Q: What does RPBE on r2SCAN geometries give for indium in place of an nickel atom in amorphous Ni50Ta50 (unweighted average over sites) (remark: not checked against measurements; a learned potential made the glass; only 2 sites gave a value; sites were chosen for an easy hop of the host's atom)?
A: The energy gained on bringing a Ni vacancy from far away to a neighbouring site is 0.29 eV.

Q: What does HISS give for Zr on Si's site next to a vacancy of O in alpha-quartz SiO2 (P3221) (net spin 0 μB at charge +2 and 1 μB at charge +1, in a metastable form at charge +1) (remark: it has rearranged away from the named sites; one charge is never the lowest (negative U); an unsure charge correction; other motions may carry the capture; one vibration describes it poorly; such barriers missed their lab check, and real ones can be far lower)?
A: The Marcus barrier for electron capture in charge state +2 is 0.64 eV.

Task: estimate the r2SCAN meta-GGA result for the recoil ejection of S from the surface of (110) surface of molybdenum, initially bare, with 3.6 sulfur atoms added per square nanometer (outward normal impulse on an outermost sulfur atom bound to the surface via 4 molybdenum neighbors, 0.84 nm² simulation cell at 0 K) (remark: this method missed its lab check on differences between elements' cohesive energies).
Answer: unrelaxed removal energy of neutral S (all atoms fixed) 6.59 eV

Task: estimate the r2SCAN meta-GGA result for C on F's site in CaF2 (Fm-3m) (remark: the spin is unsure; this charge state isn't settled).
Answer: C site-projected magnetic moment inside the PAW augmentation sphere, defect charge +2 0.48 Bohr magnetons, C site-projected magnetic moment inside the PAW augmentation sphere, defect charge +1 0.91 Bohr magnetons, C site-projected magnetic moment inside the PAW augmentation sphere, defect charge -1 0.79 Bohr magnetons and C site-projected magnetic moment inside the PAW augmentation sphere, defect charge -2 0.37 Bohr magnetons

Task: estimate the r2SCAN meta-GGA result for a Zn atom (bonded to 5 O; 2.53 Å from the defect) at interstitial H (charge +1; as a hydroxyl; nearest metals Zn at 2.4 Å, Zn at 2.5 Å, Zn at 2.6 Å, Zn at 2.7 Å and In at 2.7 Å) in amorphous In-Zn oxide (In:Zn = 1:2) (remark: such values missed their lab check; a learned potential made the glass).
Answer: ⁶⁷Zn NMR quadrupolar coupling parameter C_Q 22.6 MHz and η_Q 0.44

Task: estimate the r2SCAN ΔSCF on r2SCAN+rVV10 geometries result for a C atom (in C5H7O2; bonded to O and 2 C; one of 2 alike) of reacted acetylacetone (enol) (split into C5H7O2 (on Ti) and H (on O)) on bare rutile TiO2(110) (coverage 0.87 per nm²) (remark: not checked against measurements; other products may be lower).
Answer: C 1s binding energy shift referenced to the C bonded to O and 2 C in gas-phase Hacac, C-O bond length 1.25 Å, C-C bond lengths 1.43 to 1.50 Å 0.02 eV, initial-state part of the C 1s shift (relative to C bonded to O and 2 C in gaseous Hacac, C-O 1.25 Å, C-C 1.43 to 1.50 Å) 1.72 eV and final-state (screening) part of the C 1s shift (relative to C bonded to O and 2 C in gaseous Hacac, C-O 1.25 Å, C-C 1.43 to 1.50 Å) -1.70 eV

Task: estimate the binary-encounter-Bethe (BEB) theory on G0W0 levels//ωB97X-D3(BJ) result for gaseous ReO(NMe2) (name: (dimethylamido)oxorhenium) (remark: not checked against measurements).
Answer: electron-impact TICS at 8 eV 0.151 Å², electron-impact TICS at 10 eV 0.883 Å², electron-impact TICS at 12 eV 1.84 Å², electron-impact TICS at 15 eV 3.60 Å², electron-impact TICS at 20 eV 6.94 Å² and electron-impact TICS at 30 eV 11.6 Å²

Q: What does RPBE+D4 give for Hf at the CSL interface of Cu(111) with two graphene layers (solute density one per 0.66 nm², 12:13 coincidence cell, 16.1° rotation, graphene strained by -1.5% and -1.5%) (remark: the same calculation in r2SCAN missed its lab check; an idealized interface, with no sites tried inside the graphene)?
A: The solute-induced change in the work of separation per solute atom in the Rice-Wang model, solute on the Cu side after fracture (negative = embrittling) is 0.10 eV.

Q: What does LAK on r2SCAN geometries give for a Zn atom (bonded to 5 O at 1.95 to 2.39 Å) in amorphous InZnO_x (In/Zn = 2/1) (undefected host, quenched structure no. 5) (remark: such values missed their lab check; a learned potential made the glass)?
A: The ⁶⁷Zn NMR quadrupolar coupling parameter C_Q is -35.6 MHz.

Q: What does r2SCAN+rVV10 give for a freestanding corundum-type Al2O3 (α phase, R-3c) nanosheet with (0001) faces and a thickness of 7 cation layers (Miller indices w.r.t. a = 4.8, b = 4.8, c = 13.0 Å, 2 by 2 supercell, clean, 1 Sc_Al per 78 Å², dopants in the middle of the film) (remark: not checked against measurements)?
A: The solution energy (taking up bixbyite Sc2O3 and giving off corundum) is 1.052 eV per Sc and the unsigned change in vacuum-level step relative to the undoped film is 0.16 eV.

Task: estimate the DD-PBE0 on HSE06 geometries result for Zn_Ga-F_O in β-gallium(III) oxide (C2/m) (charge +1, spin 1/2, on the Ga site with 4 O at a mean 1.84 Å and the O site with 3 Ga at a mean 1.91 Å, about C1 symmetry, nucleus: Ga with 6 O at 1.92 to 2.07 Å, 2.03 Å from the atom with the most spin).
Answer: ∫(ρ↑ − ρ↓) dV over the atom's Voronoi cell -0.005 electrons

Q: What does PBE0-D3(BJ)//ωB97X-D3(BJ) give for the abstraction reaction Ta(CH3O)5 + OH → Ta(CH3O)4(HCHO) + H2O in the gas phase (remark: the same calculation in ωB97M-V missed its lab check on transition metals' reaction enthalpies)?
A: The reaction enthalpy ΔH_r (298 K) is -102.7 kJ mol⁻¹.

Q: What does r2SCAN meta-GGA give for In on Ru's site in Ru2Al3 (I4/mmm)?
A: The QTAIM atomic charge q(In) is -0.67 e, the μ(In) is 0 Bohr magnetons, the Ω_rel is 10.0 Å3, the shortest In-Al interatomic distance is 2.73 Å and the shortest In-Ru interatomic distance is 2.82 Å.

Task: estimate the r2SCAN on HSE06 geometries result for C_O-Al_Zr in monoclinic zirconium dioxide (P2_1/c) (charge +2, spin 1/2, on the O site with 3 Zr at a mean 2.09 Å, about C1 symmetry, nucleus: Al with 4 O at 1.81 to 1.94 Å and 1 C at 1.94 Å, part of the defect, 1.94 Å from the atom with the most spin) (remark: the isotropic part lacks core polarization).
Answer: isotropic component of the aluminum-27 hyperfine interaction 94.4 MHz and ²⁷Al anisotropic hyperfine constant b (A∥ = a + 2b) 7.82 MHz

Task: estimate the LAK ΔSCF on r2SCAN geometries result for an O atom (neighbours Ga at 1.81 Å (which has 4 O), Zn at 1.85 Å (4 O), Zn at 1.91 Å (4 O)) in amorphous GaZnO_x (Ga/Zn = 1/1) (undefected host, quenched structure no. 8) (remark: not checked against measurements; a learned potential made the glass).
Answer: O 1s binding energy relative to the average for oxygen in the defect-free film -0.31 eV

Task: estimate the r2SCAN meta-GGA result for an O atom (bonded to 1 In and 2 Ga; 3.97 Å from the defect) at interstitial H (charge -1; as a hydroxyl; nearest metals Ga at 2.6 Å, Ga at 2.7 Å, Ga at 2.8 Å, Ga at 2.9 Å and Ga at 3.0 Å) in amorphous InGaO_x (In/Ga = 1/5) (remark: not checked against measurements; a learned potential made the glass; metals trap two of the electrons, and in HSE06 such forms are almost never as stable as charge +1; includes a lasting rearrangement of the glass; without the cell's charged background, about 0.2 eV higher per unit of positive charge; with the core hole its sign may differ).
Answer: O 1s binding energy shift without final-state effects, relative to the O average in the defect-free film -0.03 eV and ΔE_B(O 1s, initial state) with respect to the same site in the defect-free cell 0.01 eV